When hexagonal Ga₅Ta₆ in P6₃/mmc is calculated with DFT (r2SCAN), the mass per unit volume is 12.82 g/cm3, the ΔE vs. competing phases is 80 meV/atom, the cohesive energy (E_coh) is 5.85 eV atom⁻¹ and the total density of states (TDOS) at E_F is 0.46 per eV per atom. We ran DFT (r2SCAN) on CsLaCdTe3 in Cmcm and found that its mass per unit volume is 5.17 g/cm3, its ΔE vs. competing phases is -22 meV/atom and its cohesive energy (E_coh) is 3.47 eV atom⁻¹. Measurements on it find a density of 5.404 g/cm³ (orthorhombic, calculated from X-ray cell).